NaDyS2 [R-3m] (+1% biaxial strain in the (11-20) plane) was studied in r2SCAN+SOC, where its maximum site-projected spin moment equals 4.759 μ_B and its maximum absolute m_orb over all atomic sites equals 0.778 μ_B.

ordered Hg0.2Zn0.8S0.2Te0.8 [R3m] was studied in r2SCAN+D3(BJ), where its E_f equals -0.49 eV per atom.

Bi2O7Si2 [C2/m] was studied in SevenNet-l3i5 (machine-learned potential), where its softest optical mode frequency at q = 0 (negative if unstable) equals 58.46 1/cm.

C2InSTi4 [P-6m2] was studied in SevenNet-l3i5 (machine-learned potential) (remark: without LO-TO splitting), where its top zone-centre optical mode equals 559 1/cm.